Task: estimate the r²SCAN ΔSCF result for an O atom (neighbours Ga at 1.84 Å (which has 4 O), Ga at 1.84 Å (4 O), Zn at 2.02 Å (4 O)) in InGaZnO$_{4}$ (amorphous, low density, 5.24 g/cm³) (defect-free quenched configuration #7) (remark: not checked against measurements; a learned potential made the glass).
Answer: core-level O 1s binding-energy shift (relative to its element's mean in the defect-free film) 0.44 eV

Task: estimate the r²SCAN ΔSCF on r²SCAN+rVV10 geometries result for an O atom (bonded to H and C, and to Si of the surface) of intact adsorbed iPrOH on dehydrated amorphous SiO$_{2}$ surface exposing strained silicon atoms and bearing 1.4 free OH groups per square nanometer (θ = 0.69 nm⁻²) (remark: not checked against measurements; one small patch, and a learned potential made the glass; the surface is metastable, as it has a lower form; at best metastable, as a reacted form is lower).
Answer: core-level O 1s binding-energy shift (relative to O bonded to H and C in gaseous iPrOH) 2.56 eV, initial-state part of the O 1s shift (relative to O bonded to H and C in gaseous iPrOH) 3.76 eV and final-state (screening) part of the O 1s shift (relative to O bonded to H and C in gaseous iPrOH) -1.20 eV